monoclinic NiFeV4O12 (C2/m, No. 12)
functional: r2SCAN
formation enthalpy: -2.26 eV per atom

HfZr3 (P6/mmm)
functional: r2SCAN
D_calc: 8.24 g/cc
formation energy ΔEcp relative to the most competing phases: 1 meV atom⁻¹
cohesive energy: 5.88 eV per atom
total DOS at the Fermi energy: 0.71 per eV per atom